DFT results

cubic Al2Sc (space group Fd-3m)
functional: PBEsol on rescaled r²SCAN geometries
remark: not checked against measurements
bulk ballistic G/A along [10-1] (T = 300 K): 0.545 ×10¹⁵ S/m²

cubic ScAl (space group Pm-3m)
functional: PBEsol on rescaled r²SCAN geometries
remark: not checked against measurements
bulk ballistic G/A along [111] (T = 300 K): 0.375 ×10¹⁵ S/m²

tetragonal Al3Zr (space group I4/mmm), D023 structure
functional: PBEsol on rescaled r²SCAN geometries
remark: not checked against measurements
bulk ballistic G/A along [1-1-1] (T = 300 K): 0.315 ×10¹⁵ S/m²

cubic HfN (space group Fm-3m)
functional: r²SCAN
remark: not checked against measurements
bulk ballistic G/A along [110] (T = 300 K): 1.15 ×10¹⁵ S/m²

orthorhombic PdSi (space group Pnma)
functional: PBEsol + non-self-consistent spin-orbit coupling on rescaled r²SCAN geometries
remark: not checked against measurements
bulk ballistic G/A along [001] (T = 300 K): 0.462 ×10¹⁵ S/m²

ZrSi2 (space group Cmcm)
functional: r²SCAN
remark: not checked against measurements
bulk ballistic G/A along [1-10] (T = 300 K): 0.226 ×10¹⁵ S/m²